Calculated properties

4H-silicon carbide [#186], Li_i diffusion, path: the lowest for long-range travel within one plane, charge +1 by r²SCAN (remark: a rival form or path lies close; not checked against measurements) → migration volume (positive if pressure raises the barrier) 1.6 Å³, slope of the migration barrier with tensile biaxial strain in the (001) plane -18 meV/%, slope of the migration barrier with tensile strain under uniaxial stress along [100] (minimum over orientations) -46 meV/%, slope of the migration barrier with tensile strain under uniaxial stress along [100] (maximum over orientations) 13 meV/%
diamond-cubic germanium, H_i diffusion, path: the lowest for long-range travel, charge +1 by r²SCAN (remark: this method missed its lab check) → migration volume (positive if pressure raises the barrier) -5.1 Å³, slope of the migration barrier with tensile biaxial strain in the (001) plane (minimum over orientations) 18 meV/%, slope of the migration barrier with tensile biaxial strain in the (001) plane (maximum over orientations) 36 meV/%, slope of the migration barrier with tensile strain under uniaxial stress along [110] (minimum over orientations) 2 meV/%, slope of the migration barrier with tensile strain under uniaxial stress along [110] (maximum over orientations) 18 meV/%
wurtzite gallium nitride [#186], Ge_i diffusion, path: the lowest for long-range travel within one plane, charge +2 by HSE (remark: a rival form or path lies close; not checked against measurements) → migration volume (positive if pressure raises the barrier) 0.5 Å³, slope of the migration barrier with tensile biaxial strain in the (001) plane -234 meV/%, slope of the migration barrier with tensile strain under uniaxial stress along [100] (minimum over orientations) -158 meV/%, slope of the migration barrier with tensile strain under uniaxial stress along [100] (maximum over orientations) -27 meV/%
α-alumina, vacancy-assisted diffusion of substitutional Cl on O sites, path: the lowest for long-range travel within one plane, charge +1 by HSE (remark: a rival form or path lies close; not checked against measurements) → migration volume (positive if pressure raises the barrier) 4.9 Å³, slope of the migration barrier with tensile biaxial strain in the (001) plane -186 meV/%, slope of the migration barrier with tensile strain under uniaxial stress along [100] (minimum over orientations) -115 meV/%, slope of the migration barrier with tensile strain under uniaxial stress along [100] (maximum over orientations) -38 meV/%
Nb [Im-3m], Re migration by the vacancy mechanism, path: the lowest for long-range travel, on Nb's site, paired with a vacancy of Nb by GGA-PBEsol (remark: this method missed its lab check) → migration volume (positive if pressure raises the barrier) 0.2 Å³
Mo [Im-3m], N migration by the interstitial mechanism, path: the lowest for long-range travel by RPBE (remark: the same calculation in PBEsol missed its lab check) → migration volume (positive if pressure raises the barrier) 1.6 Å³, slope of the migration barrier with tensile biaxial strain in the (110) plane (minimum over orientations) -49 meV/%, slope of the migration barrier with tensile biaxial strain in the (110) plane (maximum over orientations) 12 meV/%, slope of the migration barrier with tensile strain under uniaxial stress along [100] (minimum over orientations) -40 meV/%, slope of the migration barrier with tensile strain under uniaxial stress along [100] (maximum over orientations) 41 meV/%
alpha-quartz silica [#154], Pd_i diffusion, path: the lowest for long-range travel along one line, charge +1 by HSE (remark: a rival form or path lies close; not checked against measurements) → migration volume (positive if pressure raises the barrier) 4.5 Å³
c-indium oxide, K_i diffusion, path: the lowest for long-range travel, charge +1 by GGA-PBEsol (remark: a rival form or path lies close; not checked against measurements) → migration volume (positive if pressure raises the barrier) 3.0 Å³, slope of the migration barrier with tensile biaxial strain in the (001) plane (minimum over orientations) -95 meV/%, slope of the migration barrier with tensile biaxial strain in the (001) plane (maximum over orientations) 20 meV/%, slope of the migration barrier with tensile strain under uniaxial stress along [110] (minimum over orientations) -32 meV/%, slope of the migration barrier with tensile strain under uniaxial stress along [110] (maximum over orientations) 42 meV/%
diamond cubic silicon, vacancy-assisted diffusion of substitutional Sb on Si sites, path: the lowest for long-range travel, charge -1 by GGA-PBEsol (remark: a rival form or path lies close; the same calculation in r2SCAN missed its lab check) → migration volume (positive if pressure raises the barrier) -6.5 Å³, slope of the migration barrier with tensile biaxial strain in the (001) plane (minimum over orientations) -93 meV/%, slope of the migration barrier with tensile biaxial strain in the (001) plane (maximum over orientations) 115 meV/%, slope of the migration barrier with tensile strain under uniaxial stress along [110] (minimum over orientations) -43 meV/%, slope of the migration barrier with tensile strain under uniaxial stress along [110] (maximum over orientations) 59 meV/%
HfZrO4 (HZO) [#7], Pt_i diffusion, an ordered alloy, path: the lowest for long-range travel along one line, charge +2 by GGA-PBEsol (remark: a rival form or path lies close; not checked against measurements) → migration volume (positive if pressure raises the barrier) 4.9 Å³, slope of the migration barrier with tensile biaxial strain in the (001) plane 14 meV/%, slope of the migration barrier with tensile strain under uniaxial stress along [100] 47 meV/%
cubic yttrium oxide, vacancy-assisted diffusion of substitutional Cl on O sites, path: the lowest for long-range travel, charge +3 by GGA-PBEsol (remark: a rival form or path lies close; not checked against measurements) → migration volume (positive if pressure raises the barrier) 5.2 Å³, slope of the migration barrier with tensile biaxial strain in the (001) plane (minimum over orientations) -142 meV/%, slope of the migration barrier with tensile biaxial strain in the (001) plane (maximum over orientations) 43 meV/%, slope of the migration barrier with tensile strain under uniaxial stress along [110] (minimum over orientations) -103 meV/%, slope of the migration barrier with tensile strain under uniaxial stress along [110] (maximum over orientations) 22 meV/%
InGaZnO4 (IGZO) [#10], Li_i diffusion, with its cations ordered, path: the lowest for long-range travel along one line, charge +1 by r²SCAN (remark: a rival form or path lies close; not checked against measurements) → migration volume (positive if pressure raises the barrier) 2.6 Å³, slope of the migration barrier with tensile biaxial strain in the (001) plane 0 meV/%, slope of the migration barrier with tensile strain under uniaxial stress along [100] -40 meV/%
zincblende SiGe [#216], P_i diffusion, an ordered alloy, path: the lowest for long-range travel, charge -1 by GGA-PBEsol (remark: a rival form or path lies close; not checked against measurements) → migration volume (positive if pressure raises the barrier) 0.7 Å³, slope of the migration barrier with tensile biaxial strain in the (001) plane (minimum over orientations) -97 meV/%, slope of the migration barrier with tensile biaxial strain in the (001) plane (maximum over orientations) 181 meV/%, slope of the migration barrier with tensile strain under uniaxial stress along [110] (minimum over orientations) -56 meV/%, slope of the migration barrier with tensile strain under uniaxial stress along [110] (maximum over orientations) 112 meV/%
zincblende indium phosphide, Sn_i diffusion, path: the lowest for long-range travel, charge +2 by HSE (remark: a rival form or path lies close; the same calculation in r2SCAN missed its lab check) → migration volume (positive if pressure raises the barrier) -1.3 Å³, slope of the migration barrier with tensile biaxial strain in the (001) plane (minimum over orientations) -43 meV/%, slope of the migration barrier with tensile biaxial strain in the (001) plane (maximum over orientations) 51 meV/%, slope of the migration barrier with tensile strain under uniaxial stress along [110] (minimum over orientations) -78 meV/%, slope of the migration barrier with tensile strain under uniaxial stress along [110] (maximum over orientations) 75 meV/%
HfO2 (hafnium oxide) [#29], Ru_i diffusion, path: the lowest for long-range travel along one line, charge +1 by r²SCAN (remark: a rival form or path lies close; a loosely converged saddle; not checked against measurements) → migration volume (positive if pressure raises the barrier) 1.5 Å³
zircon-type ZrSiO4, P_i diffusion, path: the lowest for long-range travel along one line, charge -1 by HSE (remark: a rival form or path lies close; not checked against measurements) → migration volume (positive if pressure raises the barrier) -0.3 Å³, slope of the migration barrier with tensile biaxial strain in the (001) plane -56 meV/%, slope of the migration barrier with tensile strain under uniaxial stress along [100] (minimum over orientations) -89 meV/%, slope of the migration barrier with tensile strain under uniaxial stress along [100] (maximum over orientations) 35 meV/%
monoclinic ZrO2 [P21/c], Au migration by the interstitial mechanism, path: the lowest for long-range travel within one plane, charge +3 by GGA-PBEsol (remark: a rival form or path lies close; not checked against measurements) → migration volume (positive if pressure raises the barrier) 20.9 Å³, slope of the migration barrier with tensile biaxial strain in the (001) plane 95 meV/%, slope of the migration barrier with tensile strain under uniaxial stress along [100] -40 meV/%
Al [Fm-3m], In migration by the vacancy mechanism, path: the lowest for long-range travel, on Al's site, paired with a vacancy of Al by RPBE (remark: the same calculation in PBEsol missed its lab check) → migration volume (positive if pressure raises the barrier) 3.9 Å³, slope of the migration barrier with tensile biaxial strain in the (111) plane (minimum over orientations) -27 meV/%, slope of the migration barrier with tensile biaxial strain in the (111) plane (maximum over orientations) -13 meV/%, slope of the migration barrier with tensile strain under uniaxial stress along [100] (minimum over orientations) -42 meV/%, slope of the migration barrier with tensile strain under uniaxial stress along [100] (maximum over orientations) 21 meV/%
hcp titanium, B_i diffusion, path: the lowest for long-range travel within one plane by RPBE (remark: the same calculation in PBEsol missed its lab check) → migration volume (positive if pressure raises the barrier) -1.2 Å³, slope of the migration barrier with tensile biaxial strain in the (001) plane -10 meV/%, slope of the migration barrier with tensile strain under uniaxial stress along [100] (minimum over orientations) -58 meV/%, slope of the migration barrier with tensile strain under uniaxial stress along [100] (maximum over orientations) 24 meV/%
cubic gallium arsenide, O_i diffusion, path: the lowest for long-range travel, charge 0 by HSE (remark: the same calculation in r2SCAN missed its lab check) → migration volume (positive if pressure raises the barrier) -0.1 Å³, slope of the migration barrier with tensile biaxial strain in the (001) plane (minimum over orientations) -18 meV/%, slope of the migration barrier with tensile biaxial strain in the (001) plane (maximum over orientations) 37 meV/%, slope of the migration barrier with tensile strain under uniaxial stress along [110] (minimum over orientations) -9 meV/%, slope of the migration barrier with tensile strain under uniaxial stress along [110] (maximum over orientations) 38 meV/%
wurtzite aluminum nitride, vacancy-assisted diffusion of substitutional Sn on Al sites, path: the lowest for long-range travel within one plane, charge -2 by r²SCAN (remark: a rival form or path lies close; not checked against measurements) → migration volume (positive if pressure raises the barrier) 0.4 Å³, slope of the migration barrier with tensile biaxial strain in the (001) plane 14 meV/%, slope of the migration barrier with tensile strain under uniaxial stress along [100] (minimum over orientations) -27 meV/%, slope of the migration barrier with tensile strain under uniaxial stress along [100] (maximum over orientations) 26 meV/%
C54 titanium disilicide, vacancy-assisted diffusion of substitutional Ru on Ti sites, path: the lowest for long-range travel along one line by r²SCAN (remark: a rival form or path lies close; not checked against measurements) → migration volume (positive if pressure raises the barrier) 9.5 Å³, slope of the migration barrier with tensile biaxial strain in the (001) plane -141 meV/%, slope of the migration barrier with tensile strain under uniaxial stress along [100] -69 meV/%
CuAu-type InGaAs2, C_i diffusion, an ordered alloy, path: the lowest for long-range travel within one plane, charge +2 by r²SCAN (remark: a rival form or path lies close; not checked against measurements) → migration volume (positive if pressure raises the barrier) 3.7 Å³, slope of the migration barrier with tensile biaxial strain in the (001) plane 21 meV/%, slope of the migration barrier with tensile strain under uniaxial stress along [100] of the tetragonal cell (minimum over orientations) -35 meV/%, slope of the migration barrier with tensile strain under uniaxial stress along [100] of the tetragonal cell (maximum over orientations) 56 meV/%
MgO (magnesium oxide) [#225], H_i diffusion, path: the lowest for long-range travel, charge +1 by GGA-PBEsol (remark: a rival form or path lies close; not checked against measurements) → migration volume (positive if pressure raises the barrier) -0.3 Å³, slope of the migration barrier with tensile biaxial strain in the (001) plane (minimum over orientations) -27 meV/%, slope of the migration barrier with tensile biaxial strain in the (001) plane (maximum over orientations) 20 meV/%, slope of the migration barrier with tensile strain under uniaxial stress along [110] (minimum over orientations) -82 meV/%, slope of the migration barrier with tensile strain under uniaxial stress along [110] (maximum over orientations) 56 meV/%